With r²SCAN+rVV10, we obtain for AgNaCl5 in C2/c an average net Bader charge per Na atom of 0.88 e, an average net Bader charge per Ag atom of 0.82 e and an average net Bader charge per Cl atom of -0.34 e.

With r²SCAN, we obtain for MnTaGe in Pnma an average net Bader charge per Ta atom of 1.05 e, an average net Bader charge per Mn atom of 0.18 e and an average net Bader charge per Ge atom of -1.22 e.

Calculations on kröhnkite-type Na2Cd(SeO4)2·2H2O with r²SCAN yield an average net Bader charge per Na atom of 0.91 e, an average net Bader charge per Cd atom of 1.44 e, an average net Bader charge per H atom of 0.64 e, an average net Bader charge per Se atom of 2.96 e and an average net Bader charge per O atom of -1.17 e.

Calculations on H3OFeAs2F13 in Pnma with r²SCAN+U+rVV10 yield an average net Bader charge per Fe atom of 1.63 e, an average net Bader charge per H atom of 0.71 e, an average net Bader charge per As atom of 3.27 e, an average net Bader charge per O atom of -1.23 e and an average net Bader charge per F atom of -0.70 e.

Calculations on Ni12Co5Fe in Cmmm with r²SCAN yield an average net Bader charge per Fe atom of 0.45 e, an average net Bader charge per Co atom of 0.14 e and an average net Bader charge per Ni atom of -0.10 e.

Calculations on Rh6Ca3Si5 in Pmmn with r²SCAN yield an average net Bader charge per Ca atom of 1.40 e, an average net Bader charge per Rh atom of -1.04 e and an average net Bader charge per Si atom of 0.41 e.

With r²SCAN, we obtain for Ho-124 (Cu4HoBa2O8) an average net Bader charge per Ba atom of 1.57 e, an average net Bader charge per Ho atom of 2.20 e, an average net Bader charge per Cu atom of 1.11 e and an average net Bader charge per O atom of -1.22 e.

Calculations on GaNiMg14 in Amm2 with r²SCAN yield an average net Bader charge per Ni atom of -3.73 e and an average net Bader charge per Ga atom of -2.79 e.

Calculations on RhLaBa3O6 in R-3c with r²SCAN yield an average net Bader charge per Ba atom of 1.53 e, an average net Bader charge per La atom of 1.98 e, an average net Bader charge per Rh atom of 1.18 e and an average net Bader charge per O atom of -1.29 e.

Calculations on In4CuBa in Cmcm with r²SCAN yield an average net Bader charge per Ba atom of 1.14 e, an average net Bader charge per Cu atom of -0.48 e and an average net Bader charge per In atom of -0.17 e.

Calculations on Ga6Ca in P4/mmm with r²SCAN yield an average net Bader charge per Ca atom of 1.38 e and an average net Bader charge per Ga atom of -0.23 e.

Calculations on Pt4Mn3Sc in Pmma with r²SCAN yield an average net Bader charge per Sc atom of 1.67 e, an average net Bader charge per Mn atom of 0.94 e and an average net Bader charge per Pt atom of -1.12 e.

With r²SCAN+rVV10, we obtain for Fr2CaBr2Cl2 in I4/mmm an average net Bader charge per Fr atom of 0.86 e, an average net Bader charge per Ca atom of 1.58 e, an average net Bader charge per Br atom of -0.82 e and an average net Bader charge per Cl atom of -0.83 e.

With r²SCAN+rVV10, we obtain for BeCs2P2Se6 in C2/c an average net Bader charge per Cs atom of 0.81 e, an average net Bader charge per Be atom of 1.62 e, an average net Bader charge per P atom of 0.41 e and an average net Bader charge per Se atom of -0.68 e.

Calculations on CuTe2Br in P21/c with r²SCAN+rVV10 yield an average net Bader charge per Cu atom of 0.38 e, an average net Bader charge per Te atom of 0.09 e and an average net Bader charge per Br atom of -0.57 e.

With r²SCAN+rVV10, we obtain for Na2KSbBr6 in R3 an average net Bader charge per K atom of 0.85 e, an average net Bader charge per Na atom of 0.87 e, an average net Bader charge per Sb atom of 1.46 e and an average net Bader charge per Br atom of -0.68 e.

With r²SCAN, we obtain for ZnCo3Zr3 in Cmcm an average net Bader charge per Zr atom of 1.37 e, an average net Bader charge per Co atom of -1.25 e and an average net Bader charge per Zn atom of -0.34 e.

Calculations on OsCaRa2O6 in Fm-3m with r²SCAN yield an average net Bader charge per Ra atom of 1.63 e, an average net Bader charge per Ca atom of 1.57 e, an average net Bader charge per Os atom of 2.53 e and an average net Bader charge per O atom of -1.23 e.

With r²SCAN, we obtain for PdFe3Hf4 in Pmmm an average net Bader charge per Hf atom of 1.33 e, an average net Bader charge per Fe atom of -1.24 e and an average net Bader charge per Pd atom of -1.60 e.

Calculations on Ni12NbSi3 in P4/mmm with r²SCAN yield an average net Bader charge per Nb atom of 1.28 e, an average net Bader charge per Ni atom of -0.21 e and an average net Bader charge per Si atom of 0.40 e.

Calculations on YPdGa3 in Pnma with r²SCAN yield an average net Bader charge per Y atom of 1.61 e, an average net Bader charge per Pd atom of -1.09 e and an average net Bader charge per Ga atom of -0.17 e.

Calculations on In2SrTlBr5 in Cmc21 with r²SCAN+rVV10 yield an average net Bader charge per Tl atom of 0.66 e, an average net Bader charge per Sr atom of 1.58 e, an average net Bader charge per In atom of 0.73 e and an average net Bader charge per Br atom of -0.74 e.

Calculations on Sn3InAu4Ba2 in P-4m2 with r²SCAN yield an average net Bader charge per Ba atom of 1.32 e, an average net Bader charge per Au atom of -0.98 e, an average net Bader charge per In atom of 0.39 e and an average net Bader charge per Sn atom of 0.30 e.

Calculations on Ru2Y3Ge in P4/mmm with r²SCAN yield an average net Bader charge per Y atom of 1.54 e, an average net Bader charge per Ru atom of -1.62 e and an average net Bader charge per Ge atom of -1.38 e.

With r²SCAN, we obtain for Ni2Zr3 in Immm an average net Bader charge per Zr atom of 1.08 e and an average net Bader charge per Ni atom of -1.62 e.

Calculations on Rb2PuI2Br4 in C2/m with r²SCAN+U yield an average net Bader charge per Rb atom of 0.87 e, an average net Bader charge per Pu atom of 2.02 e, an average net Bader charge per I atom of -0.59 e and an average net Bader charge per Br atom of -0.65 e.

With r²SCAN, we obtain for CoMg23Y6 in Fm-3m an average net Bader charge per Y atom of 1.35 e, an average net Bader charge per Mg atom of -0.23 e and an average net Bader charge per Co atom of -2.69 e.

Calculations on Mo2TiSe2S4 in P3m1 with r²SCAN+rVV10 yield an average net Bader charge per Ti atom of 1.58 e, an average net Bader charge per Mo atom of 1.34 e, an average net Bader charge per Se atom of -0.79 e and an average net Bader charge per S atom of -0.67 e.

Calculations on NaMg(SO4)F·2H2O in P21/m with r²SCAN yield an average net Bader charge per Na atom of 0.91 e, an average net Bader charge per Mg atom of 1.78 e, an average net Bader charge per H atom of 0.63 e, an average net Bader charge per S atom of 4.07 e, an average net Bader charge per O atom of -1.40 e and an average net Bader charge per F atom of -0.90 e.

Calculations on RuPrBa2O6 in C2/m with r²SCAN yield an average net Bader charge per Ba atom of 1.58 e, an average net Bader charge per Pr atom of 2.15 e, an average net Bader charge per Ru atom of 2.15 e and an average net Bader charge per O atom of -1.24 e.

Calculations on Bi3Ba8PI4 in R-3m with r²SCAN+rVV10 yield an average net Bader charge per Ba atom of 1.34 e, an average net Bader charge per Bi atom of -1.79 e, an average net Bader charge per P atom of -1.94 e and an average net Bader charge per I atom of -0.84 e.

Calculations on yttrium dititanate (Y2Ti2O7) in C2/m with r²SCAN yield an average net Bader charge per Y atom of 2.27 e, an average net Bader charge per Ti atom of 2.29 e and an average net Bader charge per O atom of -1.30 e.